Computed values

r²SCAN gives monoclinic Cs$_{4}$IrO$_{4}$ (C2/m, no. 12) (remark: without scattering by spins) a lattice thermal conductivity along a at 300 K by the Boltzmann equation in r2SCAN of 0.76 W/(m K), a lattice thermal conductivity along b at 300 K by the Boltzmann equation in r2SCAN of 1.19 W/(m K), a lattice thermal conductivity along c at 300 K by the Boltzmann equation in r2SCAN of 0.79 W/(m K), a mean lattice thermal conductivity with one isotope of each element at 300 K by the Boltzmann equation in r2SCAN of 0.96 W/(m K) and a lattice thermal conductivity in its best direction at 300 K by the Boltzmann equation in r2SCAN of 1.19 W/(m K).
r²SCAN predicts that orthorhombic BaGe$_{2}$Pd (Cmcm, no. 63) has a magnetic moment of 0.0 μB per atom.
DD-RSH-CAM with spin-orbit coupling predicts that tetragonal GeHf$_{3}$O$_{8}$ (I$\bar{4}$2m, no. 121) has a computed band gap of 7.5 eV.
r²SCAN predicts that Hf4CN3 (R-3m) has a ratio of the second-greatest to the greatest of the three principal plasma energies of 1, a share of sunlight that a flat surface absorbs of 20 %, a transmittance of daylight through a film 10 nm thick of 72 %, a plasmonic quality −ε1/ε2 at 800 nm of 6.302, a reflectance at 800 nm of 94 % and a contrast of the reflectance between polarisations at 800 nm of 3 points.
G0W0@r2SCAN predicts that orthorhombic AlIn$_{2}$N$_{3}$ (Cmc2$_{1}$, no. 36) (start: r²SCAN) has a least direct gap by G0W0 from r2SCAN of 2.25 eV and an excess of the least direct gap over the band gap by G0W0 from r2SCAN of 0.00 eV.
HSE06 predicts that weberite-type O$_{7}$TaY$_{3}$ (C222$_{1}$, no. 20) has a lattice thermal conductivity along a at 300 K by the Boltzmann equation in HSE06 of 2.46 W/(m K), a lattice thermal conductivity along b at 300 K by the Boltzmann equation in HSE06 of 2.59 W/(m K), a lattice thermal conductivity along c at 300 K by the Boltzmann equation in HSE06 of 3.60 W/(m K), a free path beyond which half of the heat is carried at 300 K by the Boltzmann equation in HSE06 of 23.2 nm, a mean lattice thermal conductivity with one isotope of each element at 300 K by the Boltzmann equation in HSE06 of 2.88 W/(m K) and a share of the heat-carrying phonons' scattering that is by four-phonon collisions at 300 K by the Boltzmann equation in HSE06 of 13.3 %.
Boltzmann equation in PET-MAD, on a structure that the potential relaxed and DFT didn't predicts that cubic MgO (Fm$\bar{3}$m, no. 225) (temperature: 300) has a share of the lattice thermal conductivity that is tunnelling between modes at 300 K by the Boltzmann equation in a learned potential of 0.00 %, a share of the heat-carrying phonons' scattering that is by four-phonon collisions at 300 K by the Boltzmann equation in a learned potential of 10.0 %, a free path beyond which half of the heat is carried at 300 K by the Boltzmann equation in a learned potential of 34.3 nm, a lattice thermal conductivity along a at 300 K by the Boltzmann equation in a learned potential of 53.96 W/(m K), a lattice thermal conductivity along b at 300 K by the Boltzmann equation in a learned potential of 53.96 W/(m K) and a lattice thermal conductivity along c at 300 K by the Boltzmann equation in a learned potential of 53.96 W/(m K). Experimentally, it has a thermal conductivity of 37.7 W/(m K) (298 K) and a thermal conductivity of 36 W/(m K) (filler material).
r²SCAN gives monoclinic O$_{2}$Ti (P2$_{1}$/m, no. 11) a magnetic moment of 0.0 μB per atom.
r²SCAN gives stannite Cu$_{2}$SiTe$_{4}$Zn (I$\bar{4}$2m, no. 121) a shear modulus of 28 GPa and a Young's modulus of 72 GPa.
r²SCAN predicts that Ti6ZnSn (Pm-3) has a formation energy of -0.2 eV per atom.
Boltzmann equation in r2SCAN predicts that monoclinic HfO$_{2}$ (P2$_{1}$/c, no. 14) has a share of the lattice thermal conductivity that is tunnelling between modes at 300 K by the Boltzmann equation in r2SCAN of 2.87 %, a ratio of the best direction's lattice thermal conductivity to the worst's at 300 K by the Boltzmann equation in r2SCAN of 1.34, a lattice thermal conductivity in its worst direction at 300 K by the Boltzmann equation in r2SCAN of 10.30 W/(m K), a mean width of the phonons, as a share of their frequency, at 300 K by the Boltzmann equation in r2SCAN of 1.39 % and a mean lattice thermal conductivity in r2SCAN at 300 K of 12.3 W/(m K). Experimentally, HfO2 (P21/c) has a thermal conductivity of 1.14 W/(m K) (monoclinic).
r²SCAN predicts that CsGeTaS5 (P-1) has a shear modulus of 10 GPa and a Young's modulus of 26 GPa.